Within LAK, HfNb₃Al₂C₂ in P3m1, #156 is found to have an average DOS within approximately ±0.4 eV of the Fermi level of 0.329 states/eV per atom.

Neutral Te_Bi in a sheet of MnBi₂Te₄ (28-site supercell, all Δμ = 0 relative to the elemental phases) was studied in PET-OMat-S+D3(BJ) (machine-learned potential), where its formation enthalpy equals 1.0 eV.